Computed values

With r2SCAN+rVV10, we obtain for Ge(SO$_4$)$_2$ (C2/c) (at 300 K) a median speed of heat-carrying phonons along the lowest-κ direction of 1.4 km s⁻¹ and a median lifetime of the phonons responsible for heat conduction along the hardest heat-flow direction of 8.5 ps.
Calculations on barium lutetium oxide (Ba$_3$Lu$_4$O$_9$) (R3) with r²SCAN yield an axial strain ε$_a$ (%) at a volume strain of 1% of 0.33 and a percent change in lattice parameter c per 1% change in volume of 0.35.